At the HSE06+D3 level, SnHfSSe3 in P3m1 (at p = 4 GPa) shows a computed band gap of 0.79 eV. According to OFR2, W5Mo3 in C2 has a density of states within about 0.2 eV of the Fermi level of 0.508 states/eV per atom. At the HISS level, Pt2Se3Te in P3m1 (+2% strain along [1-100], no Poisson relaxation) shows a computed band gap of 0.00 eV. At the DFT-PBEsol level, MoKLiO4 in I-4 (remark: doubtful) shows a hole mass (harmonic mean over directions) of 5.434 m_e.